DFT results

Q: What does LAK on r2SCAN geometries give for an O atom (bonded to 3 In; 2.80 Å from the defect) at an O vacancy (charge +2; the missing O was bonded to 3 In and 1 Ga; nearest metals Ga at 2.2 Å, In at 2.3 Å, In at 2.8 Å and Ga at 3.9 Å) in amorphous In-Ga-Zn oxide (In:Ga:Zn = 10:1:1) (remark: such values missed their lab check; a learned potential made the glass; includes a lasting rearrangement of the glass; the sign means little, as η is near 1)?
A: The ¹⁷O quadrupolar coupling constant C_Q is 2.17 MHz.

Task: estimate the LAK ΔSCF on r2SCAN geometries result for an In atom (with a share of the trapped electrons; neighbours O at 2.08, 2.09 and 2.15 Å; nearest metal In at 2.66 Å; 3.97 Å from the defect) at interstitial H (charge -1; as a hydroxyl; nearest metals Zn at 2.4 Å, Zn at 2.5 Å, In at 2.9 Å, Zn at 3.0 Å and In at 3.1 Å) in amorphous In-Zn oxide (In:Zn = 1:2) (remark: not checked against measurements; a learned potential made the glass; it may ionize in a larger cell; metals trap two of the electrons, and in HSE06 such forms are almost never as stable as charge +1; includes a lasting rearrangement of the glass; without the cell's charged background, about 0.2 eV higher per unit of positive charge).
Answer: ΔE$_B$(In 3d) with respect to the pristine-film In average -0.18 eV

Task: estimate the LAK with a full core hole on r2SCAN geometries result for an O atom (neighbours Ga at 1.91 Å (which has 4 O), Zn at 2.02 Å (4 O), Zn at 2.07 Å (4 O), In at 2.21 Å (6 O)) in a-InGaZnO (In:Ga:Zn = 2:1:3) (defect-free, quenched sample 3, 1 eV broadening, energy scale calibrated to ZnO's measured peak) (remark: not checked against measurements; a learned potential made the glass).
Answer: cross section at the 1st of 2 maxima in the O K-edge NEXAFS spectrum 1.24 Mb and O K-edge XAS peak cross-section (peak 2 of 2) 0.96 Mb

Task: estimate the B2GP-PLYP-D3(BJ)//ωB97X-D3(BJ) result for the gas-phase dissociation TeMe(OSiMe3) → TeMe + OSiMe3 (remark: not checked against measurements).
Answer: bond dissociation energy at 0 K 2.83 eV

Task: estimate the HSE06 at r2SCAN's lattice result for a pair made of P substituting for Te and As substituting for Te in sphalerite-type cadmium telluride (charge +2, C1 symmetry) (remark: the defect has a further local mode, which wasn't calculated).
Answer: P–As bond length at the defect (64-site supercell, single k-point) 2.331 angstrom

Task: estimate the HSE06 ΔSCF result for a Hf atom (bonded to 6 O at 1.99 to 2.24 Å; 2.1 Å from the defect's centre; 1.1 Å into the monoclinic HfO2 from the interface) at an O vacancy (charge +2; 0.6 Å into the amorphous SiO2 from the interface) in a stack of monoclinic HfO2(001) on amorphous SiO2 (remark: atoms' shifts narrowly missed their lab check; one small model of the interface; the frozen core made Hf's shifts 21% too large in test molecules).
Answer: Hf 4f core-level shift relative to the same atom in the defect-free structure 0.96 eV

Q: What does PBEsol on rescaled r2SCAN geometries give for decohesion between adjacent (0001) planes in AuSn [P6$_3$/mmc] (NiAs-type structure, cut between atomic planes 1.40 Å apart, with Sn outermost on one side and Au on the other) (remark: not checked against measurements; the clean faces are a reconstruction, which may need heat to form)?
A: The relaxed work of separation W$_{sep}$ in the 1×1 surface cell (both surfaces combined) is 1.465 J m⁻².

Q: What does r²SCAN give for interstitial Ga in amorphous Ni$_{55}$W$_{45}$ (relaxed from the largest voids, mean over sites) (remark: not checked against measurements; a learned potential made the glass; other atoms move most in some hops)?
A: The solution energy at the saddle point of the lowest-barrier hop, relative to bulk Ga is 1.87 eV.

Task: estimate the HSE result for Os on Ga's site in β-Ga2O3 [C2/m] (charge +2, spin 3/2, on the Ga site with 6 O at a mean 2.00 Å, about Cs symmetry, nucleus: Ga with 4 O at 1.81 to 1.90 Å, 3.41 Å from the atom with the most spin, mean of 2 alike).
Answer: nuclear quadrupole coupling constant (NQCC) of gallium-69 27.2 MHz, electric field gradient asymmetry parameter 0.16, Voronoi spin population of the atom 0.007 electrons, site-projected net spin of s character (PAW sphere) 0.002 electrons, PAW-sphere p spin population of the atom 0.004 electrons and d-orbital spin population in the atom's PAW sphere 0.003 electrons

Task: estimate the ωB97M-V/C-PCM//B3LYP-D4 result for Ge-H bond scission in GeH$_3$-H by OH⁻ with N(CH$_3$)$_4$⁺ in water (3 further explicit waters, etchant at 1 mol/L, its parts already together, associative path) (remark: this method missed its lab check; the vibrations don't confirm a saddle).
Answer: Gibbs free energy change at 25 °C from the separated reactants to transition state 1 (Ge-O bond-forming step) 113.2 kJ mol⁻¹

Task: estimate the PBE0-D3(BJ)/SMD//B3LYP-D4 with no outer waters result for the aqueous equilibrium [WO4]²⁻ + C9H7NO ⇌ [WO3(C9H6NO)(OH)]²⁻ (ligand, in any protonation state: 8-hydroxyquinolinate) (remark: not checked against measurements, and ωB97M-V/SMD's mean absolute error on binding constants is 9.3 log units).
Answer: log10 equilibrium constant (25 °C) -3.3

Task: estimate the rev-vdW-DF2//r2SCAN+rVV10 result for the reaction H2O(g) → O(surface) + H2(g) on clean InP(110) surface after uptake of 24.5 O atoms/nm² (1.47 nm² cell) (remark: r2SCAN+rVV10 missed its lab check on metals; a rebuilt layer, which a real surface needn't reach).
Answer: integral reaction energy at this coverage, averaged from zero coverage -0.47 eV